Calculated properties

compound & symmetry & method & result \\
\hline
Au2CuF8 & P21/c, monoclinic & r2SCAN meta-GGA & average on-site force constant of Cu 210 N/m; average on-site force constant of Au 541 N/m; average on-site force constant of F 149 N/m \\
La3Sb5O12 & I-43m, cubic & r2SCAN meta-GGA & average on-site force constant of La 199 N/m; average on-site force constant of Sb 305 N/m; average on-site force constant of O 163 N/m \\